Simulation summary

Task: estimate the r²SCAN+rVV10 result for boron nitride in P6̄m2 (-4.5% uniaxial strain along [1-100], other dimensions held).
Answer: energy relative to the unstrained cell 55.40 meV/atom and uniaxial stress, positive in tension -46.27 GPa

Task: estimate the PBEsol+SOC result for strontium lanthanum iridium phosphide (SrLaIr₂P₂) in P3̄m1.
Answer: theoretical band gap 0.00 eV

Task: estimate the PBEsol result for ZnCd5Te6 in P31m.
Answer: highest zone-centre vibration of the computed cell 171.5 cm⁻¹ and energy of mixing from ZnTe and CdTe in the P63mc structure 2.809 meV/atom

Task: estimate the r²SCAN result for the Hf-Mg compound HfMg₅ in Cmmm.
Answer: energy of formation 0.12 eV per atom

Q: What does rVV10 give for Hf₂ZrS₃Se₃ in P3m1?
A: The lowest optical phonon at the zone centre (negative if imaginary) is 18.76 cm⁻¹.

Task: estimate the PBEsol result for cadmium diarsenide in I4₁22 (-1.5% uniaxial strain along [110]).
Answer: energy relative to the unstrained cell 1.077 meV/atom and uniaxial stress, positive in tension -0.936 GPa

Q: What does SG4 give for ZrGeO4 in Cmmm?
A: The mean electron mass is 0.37 electron masses.

Q: What does PBEsol give for TlIn₄I₂Br₃ in Imm2 (remark: doubtful)?
A: The mean electronic relative permittivity is 7.609 and the long-wavelength refractive index (mean over directions) is 2.759.